Ge(110), with one H on each top Ge atom, etch step (*Ge)(*GeH)2Ge(OH) + HF(g) → (*GeH)2GeF(OH) + *GeH (HF breaking the Ge-Ge back bond), 1.36 nm² cell | HSE06-D3(BJ)//r²SCAN+rVV10 (remark: r2SCAN+rVV10 missed its lab check on barriers) | E_act (adsorbed reactants → TS): 2.00 eV | transition state energy E_TS referenced to the free reactants: 1.47 eV | back-reaction barrier: 1.31 eV
Si(100)-(2×1), with one Cl on each dimer atom, etch step Cl2(g) → Cl (held as an anion, near the surface but with no covalent bond to it) + Cl (on the site's own Si and its neighbour Si), with the surface's Si-Si (the named bond) parted (the first reaction of Cl2 near the Si-Si dimer bond of (*Si)2(*SiCl)SiCl; biaxially strained by -2%), 1.14 nm² cell | RPBE//r²SCAN+rVV10 (remark: r2SCAN+rVV10 missed its lab check on barriers; another bond may react more easily) | E_act (adsorbed reactants → TS): 1.29 eV | transition state energy E_TS referenced to the free reactants: 1.41 eV | back-reaction barrier: 0.38 eV | overall E_a (max. rise from any state to a later state): 1.41 eV
α-cristobalite SiO₂ cut along the (101) plane and hydroxylated to 4.9 Q³ Si–OH groups per nm², etch step (*O)3Si(SH) + HF(g) + H2O(g) → (*O)3SiF + H2O(g) + H2S(g) (HF replacing SH, with H2O as the proton's relay), 1.63 nm² supercell | HSE06-D3(BJ)//r²SCAN+rVV10 with a ωB97M-V cluster correction (remark: r2SCAN+rVV10 missed its lab check on barriers) | E_act (adsorbed reactants → TS): 1.40 eV